First-principles data

## sapphire (alumina), chlorine at the oxygen position paired with chlorine at the oxygen position, charge +1, spin 1/2, about C1 symmetry, nucleus: Cl with 3 Al at 2.13 to 2.31 Å, part of the defect, 2.79 Å from the atom with the most spin
PBEsol on HSE06 geometries results
remark: this charge is never the stable one
³⁵Cl nuclear quadrupole coupling constant e²qQ/h: -13.6 MHz
∫(ρ↑ − ρ↓) dV over the atom's Voronoi cell: 0.001 electrons